DFT-r2SCAN gives a Zn atom (bonded to 4 O at 1.92 to 2.04 Å) in amorphous oxide with a metal composition of In:Ga:Zn = 1:1:2 (sample 1, generated by quenching, no defect introduced) (remark: such values missed their lab check; a learned potential made the glass) a C_Q(⁶⁷Zn) of -15.4 MHz and an electric field gradient asymmetry parameter of 0.84.

LAK on r²SCAN geometries gives a Zn atom (bonded to 4 O; to 5 O without the defect; 3.45 Å from the defect) at interstitial H (charge +1; as a hydroxyl; nearest metals Ga at 2.4 Å, Ga at 2.5 Å, Zn at 2.7 Å, Ga at 3.0 Å and Ga at 3.1 Å) in amorphous InGaZnO4 (a-InGaZnO4) (remark: such values missed their lab check; a learned potential made the glass) a C_Q(⁶⁷Zn) of 23.0 MHz.

LAK on r²SCAN geometries predicts that a Zn atom (bonded to 4 O; 3.36 Å from the defect) at an O vacancy (charge +2; the missing O was bonded to 4 Zn; nearest metals Zn at 2.0 Å, Zn at 2.4 Å, Zn at 2.4 Å, Zn at 2.5 Å and Zn at 3.2 Å) in amorphous InZnO_x (In/Zn = 1/5) (remark: such values missed their lab check; a learned potential made the glass; includes a lasting rearrangement of the glass) has a C_Q(⁶⁷Zn) of 26.0 MHz.

LAK on r²SCAN geometries gives a Zn atom (bonded to 4 O at 1.92 to 2.06 Å) (the lower in coupling of 2 such) in amorphous oxide with a metal composition of In:Ga:Zn = 1:3:2 (sample 3, generated by quenching, no defect introduced) (remark: such values missed their lab check; a learned potential made the glass) a C_Q(⁶⁷Zn) of 11.6 MHz.

LAK on r²SCAN geometries predicts that a Zn atom (bonded to 4 O at 1.99 to 2.04 Å) in amorphous InZnO_x (In/Zn = 1/2) (sample 1, generated by quenching, no defect introduced) (remark: such values missed their lab check; a learned potential made the glass) has a C_Q(⁶⁷Zn) of -17.4 MHz.

HSE06 on r²SCAN geometries predicts that a Zn atom (bonded to 5 O; 3.76 Å from the defect) at an O vacancy holding one H (charge -1; as H on metal; the missing O was bonded to 2 In and 2 Zn; nearest metals In at 1.3 Å, In at 1.7 Å, In at 2.8 Å, Zn at 3.8 Å and Ga at 3.8 Å) in amorphous oxide with a metal composition of In:Ga:Zn = 3:1:2 (remark: such values missed their lab check; a learned potential made the glass; metals trap two of the electrons, and in HSE06 such forms are almost never as stable as charge +1) has a C_Q(⁶⁷Zn) of 9.5 MHz.

HSE06 on r²SCAN geometries gives a Zn atom (with a share of the trapped electrons; neighbours O at 1.92, 1.96 and 2.33 Å; nearest metal In at 2.61 Å; 2.41 Å from the defect) at interstitial H (charge -1; as a hydroxyl; nearest metals Zn at 2.4 Å, In at 2.7 Å, In at 2.8 Å, Ga at 2.9 Å and In at 3.1 Å) in amorphous oxide with a metal composition of In:Ga:Zn = 2:2:1 (remark: such values missed their lab check; a learned potential made the glass; metals trap two of the electrons, and in HSE06 such forms are almost never as stable as charge +1) a C_Q(⁶⁷Zn) of 33.0 MHz and an electric field gradient asymmetry parameter of 0.34.

DFT-r2SCAN predicts that a Zn atom (bonded to 4 O; 3.56 Å from the defect) at an O vacancy holding two H (charge +2; as one H on metal and a hydroxyl; the missing O was bonded to 1 In, 1 Ga and 1 Zn; nearest metals Ga at 2.1 Å, Zn at 2.5 Å, In at 2.7 Å, Zn at 3.3 Å and Ga at 3.5 Å) in amorphous In-Ga-Zn oxide (In:Ga:Zn = 1:3:6) (remark: such values missed their lab check; a learned potential made the glass) has a C_Q(⁶⁷Zn) of 22.0 MHz and an electric field gradient asymmetry parameter of 0.56.

LAK on r²SCAN geometries gives a Zn atom (bonded to 5 O; to 4 O without the defect; 3.98 Å from the defect) at an O vacancy holding one H (charge +1; as H on metal; the missing O was bonded to 2 Ga and 1 Zn; nearest metals Ga at 1.7 Å, Zn at 1.8 Å, Ga at 3.0 Å, Zn at 3.5 Å and Zn at 3.5 Å) in amorphous GaZnO_x (Ga/Zn = 1/5) (remark: such values missed their lab check; a learned potential made the glass; includes a lasting rearrangement of the glass) a C_Q(⁶⁷Zn) of -11.9 MHz.

DFT-r2SCAN predicts that a Zn atom (bonded to 4 O; 3.25 Å from the defect) at interstitial H (charge -1; as H on metal; nearest metals Zn at 1.6 Å, Ga at 2.6 Å, Zn at 2.6 Å, Zn at 3.0 Å and Ga at 3.1 Å) in amorphous Ga-Zn oxide (Ga:Zn = 1:1) (remark: such values missed their lab check; a learned potential made the glass; usually not the lowest form at this charge) has a C_Q(⁶⁷Zn) of 16.8 MHz and an electric field gradient asymmetry parameter of 0.85.

HSE06 on r²SCAN geometries predicts that a Zn atom (bonded to 4 O; 2.64 Å from the defect) at interstitial H (charge -1; as H on metal; nearest metals Zn at 1.6 Å, In at 2.1 Å, In at 2.3 Å, Zn at 2.6 Å and Zn at 3.1 Å) in amorphous InZnO_x (In/Zn = 1/1) (remark: such values missed their lab check; a learned potential made the glass; usually not the lowest form at this charge; includes a lasting rearrangement of the glass) has a C_Q(⁶⁷Zn) of 18.3 MHz.

DFT-r2SCAN gives a Zn atom (bonded to 4 O; 3.90 Å from the defect) at an O vacancy (charge 0; the missing O was bonded to 2 In and 2 Zn; nearest metals In at 1.8 Å, In at 2.2 Å, Zn at 2.4 Å, Zn at 3.0 Å and Zn at 3.4 Å) in amorphous oxide with a metal composition of In:Ga:Zn = 1:1:4 (remark: such values missed their lab check; a learned potential made the glass; it may ionize in a larger cell) a C_Q(⁶⁷Zn) of 19.1 MHz and an electric field gradient asymmetry parameter of 0.76.